DFT results

When the gas-phase dissociative ionization e⁻ + GeMe3(dmp) → GeMe2(dmp)⁺ + CH3 + 2 e⁻ (dmp: 3-dimethylaminopropyl) is calculated with ωB97M-V//ωB97X-D3(BJ) (remark: not checked against measurements), the thermodynamic threshold (T = 0 K) is 7.44 eV. When one NH3 molecule in Si52N56H16 supercell representing Si-rich amorphous SiN:H with 13 at% H (at one cell's bottleneck, centred 1.72 Å from the nearest atom of the undisturbed glass, closest contact N to Si 1.77 Å) is calculated with transition-state theory on r2SCAN+rVV10 (remark: not checked against measurements; the glass is a bond-switching model; bonds of the glass change; may hold only below about 10^5 Pa; for the intact gas, which may also react with the glass; the gas reacts beyond the saddle; a lower path may be missing; uncertain by an order of magnitude or more; a real film may be far more permeable), the log10(P in mol/m/s/Pa) for the given cell, dilute-gas regime, 25 °C is -74.9. We ran HSE06 on r2SCAN+rVV10 geometries on a (110) CaTiO3/CaHfO3 perovskite SL (1 and 1 cation planes in turn, stress-free) (remark: not checked against measurements) and found that its energy of formation from the perovskites, 0.5 CaTiO3 + 0.5 CaHfO3 is 72.6 meV per formula unit. When diffusion of aluminum in bulk copper is calculated with rev-vdW-DF2 (remark: the same calculation in r2SCAN missed its lab check), the relative energy of substitutional Al, referenced to the most stable Al state there is 0.00 eV and the energy difference between the substitutional Al–vacancy pair on Cu sites and the most stable state of Al there is 1.07 eV. We ran RPBE on r2SCAN+rVV10 geometries on one Ta atom on free-standing pristine monolayer MoS2 in the 1H phase, under 6% biaxial tension (remark: the same calculation in r2SCAN+rVV10 missed its lab check; the top is a crossing of two electronic states) and found that its energy at the penetration transition state, referenced to the free atom is -3.86 eV. When the reaction Al(CH3)2ClF* → Al(CH3)ClF* + CH3* on Al/Ru-terminated RuAl(110) is calculated with rev-vdW-DF2 (remark: this method puts whole depositions too far uphill; an adsorbate has partly split), the ΔrE for separately adsorbed species is -0.59 eV. When intact adsorbed hexafluoroacetylacetone (enol) on clean (110) surface of tantalum (coverage 0.81 per nm²) is calculated with r2SCAN on r2SCAN+rVV10 geometries, the work function with the adsorbate present is 4.78 eV. When an O atom (bonded to 3 In; 2.90 Å from the defect) at an O vacancy holding one H (charge -1; as H on metal; the missing O was bonded to 4 In; nearest metals In at 2.0 Å, In at 2.4 Å, Zn at 2.6 Å, In at 2.8 Å and In at 2.8 Å) in amorphous In-Ga-Zn oxide (In:Ga:Zn = 10:1:1) is calculated with r2SCAN (remark: not checked against measurements; a learned potential made the glass; it may ionize in a larger cell; metals trap two of the electrons, and in HSE06 such forms are almost never as stable as charge +1; includes a lasting rearrangement of the glass; without the cell's charged background, about 0.2 eV higher per unit of positive charge; with the core hole its sign may differ), the O 1s binding energy shift in the initial-state approximation, relative to the O mean in the pristine film is -0.14 eV and the O 1s binding energy shift in the initial-state approximation, relative to the same atom without the defect is 0.03 eV. When Vac_O-Ge_La in hexagonal La2O3 (charge 0, spin 1/2, on the O site with 4 La at a mean 2.39 Å, about Cs symmetry, nucleus: O with 5 La at 2.40 to 2.85 Å, 3.19 Å from the atom with the most spin) is calculated with HSE06 (remark: this charge is never the stable one), the ¹⁷O isotropic hyperfine coupling constant is -14.6 MHz, the ¹⁷O anisotropic hfi parameter (A∥ − a)/2 is -3.25 MHz, the e²qQ/h for ¹⁷O is 1.36 MHz, the asymmetry parameter η is 0.01, the N↑ − N↓ in the atom's Voronoi cell is 0.034 electrons and the atomic s spin population ρs (PAW sphere) is 0.002 electrons. When a C atom (in C6H18N3Zr; bonded to 3 H and N; one of 6 alike) of the adsorbed product of the step Si-H* + Zr(NMe2)4 → Si-Zr(NMe2)3* + HNMe2 on Si0.5Ge0.5(100)-(2×1) slab whose dimer atoms each carry one H (coverage 0.82 per nm²) is calculated with r2SCAN ΔSCF on r2SCAN+rVV10 geometries (remark: not checked against measurements; one random arrangement of the alloy; the product may have lower forms), the ΔEB C 1s relative to Zr(NMe2)4 in the gas phase, C with 3 H and N neighbours, averaged over 8 atoms is 0.00 eV, the initial-state part of the C 1s shift (relative to C bonded to 3 H and N in gaseous Zr(NMe2)4, a mean over 8 such atoms) is 1.02 eV and the final-state effect on the C 1s BE shift relative to C bonded to 3 H and N in gaseous Zr(NMe2)4, an average over 8 such atoms is -1.02 eV. When SiH3Cl adsorbed on the PF3-precovered Si-terminated CoSi2(111) surface (1.8 PF3/nm²) (1.12 nm² cell) is calculated with RPBE//rev-vdW-DF2 (remark: the same calculation in rev-vdW-DF2 missed its lab check on clean surfaces), the adsorption energy E_ads (negative = bound) is 0.15 eV and the adsorption energy relative to that on the clean surface (positive = destabilized) is 0.01 eV. We ran rev-vdW-DF2 on an ordered monolayer of the phosphonic acid C4H11O3P (R-PO(OH)2 → RPO3* + H2, R = butyl) on bare Pt(111) (5 molecules per nm², 1 per cell) (remark: this kind of calculation missed its lab check) and found that its monolayer thickness d between the uppermost atoms of the uncoated substrate and of the molecules, neglecting H is 7.2 Å. We ran HSE06-D3(BJ)//r2SCAN+rVV10 on the reaction GeH4(g) → GeH3* + H* (dissociative adsorption; GeH3 goes to the B atom and H to the Ge atom) at the two atoms of one dimer (bare Ge and bare B) on clean Ge(001)-2×1 (2.56 nm² cell) (remark: r2SCAN+rVV10 missed its lab check on barriers; a barrierless path may exist; one fragment hasn't reached its own site; other bonds change too; the saddle may be that of another motion) and found that its reverse barrier is 1.00 eV. We ran r2SCAN on one additional F atom incorporated in an amorphous W4N matrix (in one cell, at the highest saddle of the easiest endless path, with nearby atoms W 2.03, W 2.11, W 2.12, W 2.58 Å away) (remark: a learned potential made the glass) and found that its magnitude of the imaginary mode of F in a rigid host, lowest of three modes is 40 cm^-1, its median of the three fluorine vibration frequencies in the frozen-host approximation is 367 cm^-1 and its F vibrational frequency (frozen host, highest of three modes) is 561 cm^-1. We ran r2SCAN on an O vacancy near the interface of Si4O5N2 on Si(001) (4.8 Å into the amorphous Si4O5N2 from interface 2, at a site bonded to 2 Si) (remark: one site in one model; the carrier is trapped on other atoms nearby; its rebonding leaves an atom further out short of a bond; not converged with the cell's size; the same calculation in HSE06 missed its lab check) and found that its effective correlation energy U for defect charge q = +1 is -0.82 eV. We ran HSE06 on Ge on Ga's site next to Mn on Ga's site in wurtzite GaN (space group P63mc) (in its lowest form at each charge) (remark: the pair may not be bound; not checked against measurements) and found that its CTL (+2/+1) referenced to the valence band edge, cell volume changed hydrostatically by -1.5% is 0.483 eV, its CTL (+2/+1) referenced to the valence band edge, cell volume changed hydrostatically by +1.5% is 0.450 eV, its ε(+2/+1) − E_VBM at +2% biaxial (001) strain is 0.308 eV, its defect level E(+2/+1) − Ev in the most stable orientation, uniaxially stressed along [100] to -1% strain is 0.456 eV and its defect level E(+2/+1) − Ev in the most stable orientation, uniaxially stressed along [100] to +1% strain is 0.454 eV. When an O vacancy with extra NH, near the a-La2O3/a-SiO2 interface (1.8 Å into the amorphous La2O3 from interface 1) is calculated with TASK (remark: one site in one model; shallow levels aren't counted; the passivant doesn't stay bonded at the defect; includes a wider rearrangement of the stack; a more oxidized form may be more stable; its depth differs with its charge), the energetically favored charge state with the Fermi level at the top of the valence band of amorphous La2O3 is 6 e and the stable defect charge for the Fermi level at the bottom of the conduction band of amorphous La2O3 is -2 e. We ran RPBE on Nb diffusion along the Σ13 (431)[-111] symmetric tilt grain boundary in bcc Mo (remark: the same calculation in r2SCAN missed its lab check) and found that its segregation energy relative to the most stable site in bulk Mo (negative = favourable) is -0.26 eV. When ZrN (space group Fm-3m) (under a constant hydrostatic pressure of 4 GPa, in tension along [100], other stresses relaxed, stress and strain counted from the hydrostatic state) is calculated with r2SCAN, the d(Zr–N) of the most stretched bond at tensile strain ε = 0% is 2.282 Å, the d(Zr–N) of the most stretched bond at tensile strain ε = 1% is 2.305 Å, the d(Zr–N) of the most stretched bond at tensile strain ε = 2.5% is 2.339 Å, the d(Zr–N) of the most stretched bond at tensile strain ε = 5% is 2.396 Å and the d(Zr–N) of the most stretched bond at tensile strain ε = 7.5% is 2.453 Å. We ran r2SCAN ΔSCF on r2SCAN+rVV10 geometries on a C atom (in C5H5Ru; bonded to H, 2 C and Ru; one of 5 alike) of reacted RuCp2 (split into C5H5Ru (on Rh) and C5H5 (on Rh)) on clean (111) surface of rhodium (coverage 1.01 per nm²) (remark: not checked against measurements; other products may be lower) and found that its C 1s CLS (reference: C bonded to H, 2 C and Ru in RuCp2 gas, adsorbate-free surface WF added) is -0.45 eV, its initial-state part of the C 1s shift (relative to C bonded to H, 2 C and Ru in gaseous RuCp2, after adding the adsorbate-free surface's work function) is 1.78 eV and its final-state (screening) part of the C 1s shift (relative to C bonded to H, 2 C and Ru in gaseous RuCp2, after adding the adsorbate-free surface's work function) is -2.23 eV. When interstitial H near the interface of SiO2 on the polar faces of GaN (1.5 Å into the amorphous SiO2 from interface 1, the Ga face, (0001), of GaN against SiO2, bonded to 1 O at charge +1, bonded to 1 Ga at charge -1) is calculated with TASK (remark: one site in one model; a metastable level in HSE06; the H stays a proton, with its electrons on the stack's own atoms; the same calculation in HSE06 missed its lab check), the ε(+1/0) − E_VBM, GaN is 2.37 eV and the ε(0/-1) − E_VBM, GaN is 1.36 eV. When an O vacancy with added 2 H (charge +4; 0.5 Å into the amorphous SiO2 from the interface; nearest its centre are H at 0.9 Å, O at 1.5 Å and O at 2.1 Å) in a stack of monoclinic HfO2(001) slab supported on non-crystalline SiO2 is calculated with PBEsol on HSE06 geometries (remark: atoms' shifts narrowly missed their lab check; one small model of the interface; atoms move off their sites; the passivant doesn't stay bonded at the defect), the initial-state O 1s BE with the defect minus that without it, for one atom 5.2 Å from the defect center is 0.95 eV, the initial-state O 1s BE with the defect minus that without it, for one atom 5.5 Å from the defect center is 2.53 eV, the initial-state Hf 4f BE with the defect minus that without it, for one atom 5.8 Å from the defect center is 1.02 eV, the initial-state O 1s BE with the defect minus that without it, for one atom 5.8 Å from the defect center is 1.01 eV, the initial-state Hf 4f core-level shift (CLS) in binding energy due to the defect for a single atom at 6.1 Å from its centre (lower in value of 2 inequivalent sites there) is 0.94 eV and the defect-induced Hf 4f core-level binding energy shift (initial-state approximation, single atom at 6.1 Å from the defect centre, higher-valued of 2 groups there) is 1.55 eV. When the reaction CNH* → NH* + C* on Al-terminated D023-ZrAl3(110) is calculated with RPBE//rev-vdW-DF2 (remark: not checked against measurements), the ΔrE for separately adsorbed species is -1.01 eV. We ran r2SCAN on an O atom (bonded to 1 In and 3 Zn; 2.88 Å from the defect) at an O vacancy holding one H (charge -1; as H on metal; the missing O was bonded to 4 Zn; nearest metals Zn at 1.7 Å, Zn at 1.8 Å, Zn at 2.3 Å, Zn at 3.2 Å and Zn at 3.4 Å) in amorphous In-Zn oxide (In:Zn = 1:2) (remark: such values missed their lab check; a learned potential made the glass; it may ionize in a larger cell; metals trap two of the electrons, and in HSE06 such forms are almost never as stable as charge +1; includes a lasting rearrangement of the glass) and found that its ¹⁷O quadrupolar coupling constant C_Q is -2.67 MHz and its electric field gradient asymmetry parameter is 0.30.